Calculated properties

Compound, Symmetry, Method, CBM effective mass [m0]
Bi7O4S8Sb, "I4mm, #107", r²SCAN+D3(BJ), 0.56
Hf2N2Se, "P6_3/mmc, #194", r²SCAN+D3(BJ)-ATM, 0.42